Calculated properties

Within TASK, an O vacancy in the interfacial region of orthorhombic Hf$_{0.5}$Zr$_{0.5}$O$_2$(100) on amorphous SiO$_2$ (site 0.7 Å inside orthorhombic Hf$_{0.5}$Zr$_{0.5}$O$_2$, counted from interface 1, coordinated to 1 Hf and 1 Zr) (remark: one site in one model; a lower state of another sort isn't counted; the same calculation in HSE06 missed its lab check) is found to have an E$_t$ − E$_V$ (+2/+1, o-Hf$_{0.5}$Zr$_{0.5}$O$_2$) of 3.89 eV.
Within r2SCAN, a suspended 0.47 nm diameter [110]-oriented nanowire of AuAl$_2$ [Fm$\bar{3}$m, no. 225] (4 atoms/cell, cell formula Al$_3$Au) (remark: partly reconstructed from the ideal cut) is found to have an average bond length change upon relaxation from the ideal cut of -7.0 % and a greatest width of the nanowire between atomic centres of 3.9 Å.
Within r²SCAN+rVV10, the reaction In-O + H2 → In-H + H-O of one molecule with one In-O bond in In$_2$O$_3$ (amorphous) (transition state, at a typical 2.11 Å In–O bond, attacked In bonded to 5 O, leaving O to 4 In at 99°, 117° and 126° to the bond) (remark: a learned potential made the glass; other bonds change too; reducing the cations instead may be far more favourable) is found to have a partial charge of the attacked indium from Bader analysis of 1.88 e, a q$_{Bader}$(leaving O) of -1.24 e, a Bader charge on the attacking H atom of the molecule of -0.29 e and an AIM charge on the hydrogen atom being transferred of 0.34 e.
Atomic boron adsorbed on the (100) surface of Cu [Fm$\bar{3}$m, no. 225] (unreconstructed stepped (9 $\bar{1}$ 1) slab, [011]-oriented steps, terraces 11.4 Å wide, one B adatom every 7.6 Å along the step, bound to 2 Cu at the step base and 2 terrace Cu) was studied in r²SCAN+rVV10 on rescaled PBEsol geometries (remark: not checked against measurements), where its E − E(most stable terrace site) equals -0.04 eV.
CH$_3$CH(CH$_3$)OH* → CH$_3$C(CH$_3$)OH* + H* on Mo(110) precovered with 2.9 (CH$_3$)$_3$CN/nm² (slab area 1.75 × 10⁻¹⁴ cm² per cell) was studied in harmonic transition-state theory on RPBE//rev-vdW-DF2 (remark: may be too fast, as any rise to the separated fragments isn't counted), where its log₁₀ of the reaction probability per gas-surface collision at 300 °C, without blocking by the layer equals -28.2.
Within optB88-vdW//rev-vdW-DF2, atomic Cl adsorbed on Si-terminated C54-TiSi2(111) precovered with 10.3 CH3 per nm² (1.36 nm² cell) (remark: the same calculation in rev-vdW-DF2 missed its lab check on clean surfaces; the surface itself rearranges; the layer rearranges into a higher form than its reference, and a lower one may exist; an adsorbed state may be short-lived; the layer has a lower arrangement that the search missed; may include a further rebuilding of the surface) is found to have a chemisorption or physisorption energy (negative if bound) of -3.08 eV.
an extra O atom in amorphous W39Si23N38 (in one cell, at the most stable site, with nearby atoms Si 1.61, Si 1.62, N 2.50 Å away) was studied in r2SCAN (remark: a most stable site has a host atom moved to another place, and a lower one may have been missed; a learned potential made the glass), where its wavenumber of the lowest of three localised oxygen modes in a rigid host equals 290 cm^-1, its rigid-host ν$_{vib}$(O) for the middle of the three modes equals 369 cm^-1 and its highest of the three local vibrational mode (LVM) frequencies of O in the frozen host equals 1036 cm^-1.
Within r2SCAN, vacancy-mediated iron diffusion in IrO$_2$ [P4$_2$/mnm, no. 136] (at an Ir lattice site with a paired Ir vacancy, rich limits bounded by the pure elements or by spontaneously forming vacancies, no competing compounds included) (remark: this method missed its lab check; a saddle isn't fully relaxed; a lower path may be missing; diffusion in real samples may be far faster) is found to have an activation energy for diffusion including vacancy formation in the iridium-rich limit of 8.79 eV and an activation energy for diffusion including vacancy formation in the oxygen-rich limit of 5.93 eV.
Zr-doped GaAs (F-43m, 6.9×10²⁰ cm⁻³, 3.12% of Ga sites substituted) (neutral dopants on a regular lattice, r2SCAN cell of the dopant-free crystal, SOC off) was studied in LAK on r²SCAN geometries (remark: not checked against measurements), where its mean energy of the majority-spin Zr d level in the conduction band relative to the VBM equals 2.32 eV, its onset of the majority-spin Zr d-derived states in the conduction band above the VBM equals 2.03 eV, its top of the majority-spin Zr d level in the conduction band above the valence band edge equals 2.47 eV, its occupation of the majority-spin Zr d level in the conduction band equals 0.0 % and its Zr weight of the majority-spin Zr d level in the conduction band equals 31 %.
a single adatom of Cu on Al(111) with one quarter of its top-layer sites taken by Ga was studied in r²SCAN+rVV10 (remark: the added element's arrangement is assumed), where its closest Al separation at the diffusion saddle point (lowest-barrier hop) equals 2.34 Å, its adatom height at the transition state of the easiest hop, relative to the clean surface's outermost atom equals 1.58 Å and its magnitude of the adatom's Hirshfeld spin moment at the transition state of the lowest-barrier hop equals 0.00 μB.
Within r²SCAN+rVV10, HBr adsorbed on bare anatase TiO2(001) (coverage 0.78 per nm², intact) (remark: not checked against measurements; the real surface's reconstruction is left out; the surface is metastable, as it has a lower form; at best metastable, as a reacted form is lower in r2SCAN+rVV10; a bond of the surface opens) is found to have an E$_{slab}$+ads − E$_{slab}$ − E$_{ads}$,free of -0.52 eV.
Within ωB97M-V/SMD//B3LYP-D4, the first transition state in the aqueous cleavage of the Ge-Ge bond of Ge(OGeH3)(GeH3)2-GeH3 (a cluster model of germanium under its native oxide) by HF2⁻ (3 further explicit waters, etchant at 1 mol/L, direct path with no adduct; at this point: Ge-F forms and Ge-Ge breaks) is found to have a WBI of the Ge–Ge bond to the leaving group of 0.11, an IAO partial charge of the central Ge of 0.89 e, a partial charge on the leaving germanium from intrinsic atomic orbital analysis of -0.40 e and a WBI(Ge–F, forming) of 0.52.